InTiSbO6 (space group P-31c) / DFT (r2SCAN) / number of 5s electrons per antimony atom in filled states: 0.7 / centre of gravity of the occupied Sb 5s states with respect to the top of the valence band: -7.57 eV / number of 5p electrons per antimony atom in filled states: 1.0 / centre of gravity of the occupied Sb 5p states with respect to the top of the valence band: -4.33 eV / number of 2p electrons per oxygen atom in filled states: 5.0 / centre of gravity of the occupied O 2p states with respect to the top of the valence band: -2.16 eV
La4IrAl (space group F-43m) / DFT (r2SCAN) / number of 3p electrons per aluminum atom in filled states: 2.1 / mean energy of the filled aluminum 3p states measured from the Fermi level: -1.95 eV
LaRh2PtB (space group No. 123) / DFT (r2SCAN) / number of 5d electrons per lanthanum atom in filled states: 2.1 / mean energy of the filled lanthanum 5d states measured from the Fermi level: -3.61 eV / number of 4f electrons per lanthanum atom in filled states: 0.2 / mean energy of the filled lanthanum 4f states measured from the Fermi level: -2.87 eV / number of 4d electrons per rhodium atom in filled states: 8.3 / mean energy of the filled rhodium 4d states measured from the Fermi level: -2.84 eV
MnAlTeO6 (space group No. 15) / r2SCAN+U / number of 3d electrons per manganese atom in filled states: 4.8 / centre of gravity of the occupied Mn 3d states with respect to the top of the valence band: -3.63 eV / number of 3p electrons per aluminum atom in filled states: 0.6 / centre of gravity of the occupied Al 3p states with respect to the top of the valence band: -4.44 eV / number of 5s electrons per tellurium atom in filled states: 0.7 / centre of gravity of the occupied Te 5s states with respect to the top of the valence band: -9.96 eV
Ba2MnV2O8(OH) (space group No. 11) / r2SCAN+U / number of 5p electrons per barium atom in filled states: 5.9 / centre of gravity of the occupied Ba 5p states with respect to the top of the valence band: -10.88 eV / number of 3d electrons per manganese atom in filled states: 4.9 / centre of gravity of the occupied Mn 3d states with respect to the top of the valence band: -3.98 eV / number of 3d electrons per vanadium atom in filled states: 3.0 / centre of gravity of the occupied V 3d states with respect to the top of the valence band: -3.74 eV
K2LaTa5O15 (space group P4/mbm) / DFT (r2SCAN) / number of 5d electrons per tantalum atom in filled states: 2.3 / centre of gravity of the occupied Ta 5d states with respect to the top of the valence band: -3.87 eV / number of 2p electrons per oxygen atom in filled states: 4.9 / centre of gravity of the occupied O 2p states with respect to the top of the valence band: -2.40 eV
ZrPt5Sb (space group No. 123) / DFT (r2SCAN) / number of 5p electrons per antimony atom in filled states: 3.3 / mean energy of the filled antimony 5p states measured from the Fermi level: -4.99 eV
ordered Hf0.2Zr0.8Ru (space group No. 123) / DFT (r2SCAN) / number of 5d electrons per hafnium atom in filled states: 2.8 / mean energy of the filled hafnium 5d states measured from the Fermi level: -3.07 eV / number of 4d electrons per zirconium atom in filled states: 2.9 / mean energy of the filled zirconium 4d states measured from the Fermi level: -2.99 eV / number of 4d electrons per ruthenium atom in filled states: 7.4 / mean energy of the filled ruthenium 4d states measured from the Fermi level: -2.84 eV